Relaxed structures from a DFT study of the gas-phase oxidative addition IrH(PF3)3 + SiH2Cl2 → IrH2(SiHCl2)(PF3)3

They can include metastable forms and fragments. Learned potentials proposed many of the starting structures.

A free molecule (2 Cl, 9 F, 3 H, 1 Ir, 3 P and 1 Si atoms, singlet), relaxed in ωB97X-D3(BJ):
19
pbc="F F F"
Ir -0.198 -0.387 -0.118
Cl 2.497 0.797 -2.41
Si 1.753 -0.843 -1.383
H 1.618 -1.894 -2.408
Cl 3.327 -1.472 -0.192
F -1.904 2.348 -0.696
P -0.576 1.612 -1.044
F 0.411 2.776 -0.763
F -0.664 1.702 -2.586
F 1.629 -0.722 2.579
P 0.985 0.326 1.641
F 0.244 1.182 2.713
F 2.199 1.259 1.404
F -2.273 -0.754 2.425
P -2.169 -0.798 0.872
F -3.417 0.061 0.521
F -2.774 -2.205 0.634
H 0.163 -1.926 0.258
H -0.852 -1.063 -1.443
